HfNbMo14 (Cmmm) | DFT (r2SCAN) | interband ε2 (0.5 eV) 54 | interband ε2 (0.75 eV) 34 | interband ε2 (1 eV) 34 | interband ε2 (1.25 eV) 37 | interband ε2 (1.5 eV) 34 | interband ε2 (2 eV) 29